DFT results

α-TeO2 in P41212 by diffusion Monte Carlo on cohesion (with LDA's fixed nodes, against r2SCAN) -> cohesive energy correction ΔE_coh from diffusion quantum Monte Carlo -0.18 eV/atom
T2-Al2MgC2 by diffusion Monte Carlo on cohesion (with LDA's fixed nodes, against r2SCAN) -> cohesive energy correction ΔE_coh from diffusion quantum Monte Carlo -0.09 eV/atom